First-principles data

hydroxylated (-111) face of monoclinic-phase ZrO2 bearing 4.5 bridging OH groups per square nanometer, surface O atom (bonded to H and Zr, and to Si of the adsorbate; 0.2 Å above the adsorbate-free surface's top heavy atom) beside intact adsorbed SiH2Cl2, adsorbate coverage of 0.75 per nm² by r²SCAN+rVV10 (remark: at best metastable, as a reacted form is lower; a bond of the surface opens) -> O–H bond length 0.96 angstrom, O–Zr bond length 2.21 angstrom, oxygen–silicon bond distance to the adsorbate 1.79 angstrom
bare (-111) surface of monoclinic HfO2, surface O atom (bonded to H and 2 Hf; 0.1 Å above the adsorbate-free surface's top heavy atom) beside reacted EtCOOH (split into C3H5O2 (on Hf) and H (on O)), adsorbate coverage of 0.76 per nm² by r²SCAN+rVV10 (remark: other products may be lower) -> O–H bond length 0.96 angstrom, shortest O–Hf bond length 2.16 angstrom, length of the longest oxygen–hafnium bond 2.20 angstrom
α-quartz SiO2(0001) with a geminal silanol density of 9.7 nm⁻², surface O atom (bonded to H and Si, and to Ti of the adsorbate; donating an H bond to O; 0.1 Å above the adsorbate-free surface's top heavy atom; one of 2 alike) beside intact adsorbed TiF4, adsorbate coverage of 0.70 per nm² by r²SCAN+rVV10 -> O–H bond length 0.98 angstrom, O–Si bond length 1.65 angstrom, oxygen–titanium bond distance to the adsorbate 2.22 angstrom, H···O hydrogen-bond length (as donor) 1.94 angstrom
hydroxylated anatase TiO2(001), with 4.7 terminal OH per nm², surface O atom (bonded to H and Ti, and to Ti of the adsorbate; 0.4 Å above the adsorbate-free surface's top heavy atom) beside the adsorbed product of the step O-Ti(OMe)3* + H2O → O-Ti(OH)(OMe)2* + MeOH (earlier: Ti(OMe)4 monomer binds at O-H and loses OMe as MeOH), coverage 0.78 per nm² by r²SCAN+rVV10 (remark: the real surface's full reconstruction is left out; the product may have lower forms) -> O–H bond length 0.96 angstrom, O–Ti bond length 1.97 angstrom, oxygen–titanium bond distance to the adsorbate 1.99 angstrom
Al2O3 (amorphous, 7.2 surface OH per nm²), O atom (bonded to H and P; accepting an H bond from O, donating an H bond to O) of intact adsorbed BuPO3H2, adsorbate coverage of 0.45 per nm² by r²SCAN+rVV10 (remark: one small patch, and a learned potential made the glass; the surface is metastable, as it has a lower form) -> O–H bond length 1.00 angstrom, O–P bond length 1.59 angstrom, H···A hydrogen-bond length (accepted from O) 1.81 angstrom, H···O hydrogen-bond length (as donor) 1.69 angstrom, height above the topmost non-hydrogen atom of the adsorbate-free surface -0.1 angstrom
hydroxylated (111)-oriented slab of bixbyite In2O3 with 3.4 bridged OH groups per nm², O atom (bonded to H and C, and to In of the surface; donating an H bond to O) of intact adsorbed HCOOH, adsorbate coverage of 0.56 per nm² by r²SCAN+rVV10 (remark: at best metastable, as a reacted form is lower) -> O–H bond length 1.00 angstrom, O–C bond length 1.45 angstrom, length of the O-In bond to the substrate 2.33 angstrom, H···O hydrogen-bond length (as donor) 1.74 angstrom, height above the topmost non-hydrogen atom of the adsorbate-free surface 0.9 angstrom
hydroxylated wurtzite-phase ZnO(10-10) carrying 3.0 terminal and 3.0 bridging OH with 3.0 co-adsorbed H2O per nm², surface O atom (bonded to H and Zn, and to Zr of the adsorbate; donating an H bond to O; level with the adsorbate-free surface's top heavy atom; one of 2 alike) beside the adsorbed product of the step O-H* + ZrCl4 → O-ZrCl3* + HCl, adsorbate coverage of 0.75 per nm² by r²SCAN+rVV10 (remark: the product may have lower forms) -> O–H bond length 1.00 angstrom, O–Zn bond length 1.97 angstrom, oxygen–zirconium bond distance to the adsorbate 2.03 angstrom, H···O hydrogen-bond length (as donor) 1.73 angstrom
bare Ge(100), with buckled dimers (p(2×2)), O atom (bonded to H and C; donating an H bond to O) of intact adsorbed hexafluoroacetylacetone (enol), coverage 0.78 per nm² by r²SCAN+rVV10 -> O–H bond length 0.97 angstrom, O–C bond length 1.42 angstrom, H···O hydrogen-bond length (as donor) 2.11 angstrom, height above the topmost non-hydrogen atom of the adsorbate-free surface 1.8 angstrom